Computed values

| Formula | Symmetry | Functional | Result |
|---|---|---|---|
| Sc2NiAg | P4/mmm | r2SCAN | wavelength of the dip in R(λ) 500 nm; reflectivity at the dip wavelength 34 % |
| tetragonal Ni₂Cu₇Zn₃ | I4/mmm, tetragonal | r2SCAN | hyperbolic spectral bandwidth Δ(ħω) 0.00 eV; mean imaginary dielectric constant ε₂ due to interband transitions at wavelengths of 800 to 2500 nm 20 |
| C11H17NO | C2 | r²SCAN+rVV10 | bandgap pressure coefficient αP -97.2 meV/GPa; theoretical volume deformation potential of the band gap aV 0.97 eV; theoretical rate of change of the minimum vertical gap with the natural logarithm of volume 0.94 eV; inverse volume compressibility 10.0 GPa |
| tetragonal Ta₃Co₅B₂ | P4/mbm, tetragonal | r2SCAN | g(EF) 0.26 per eV per atom |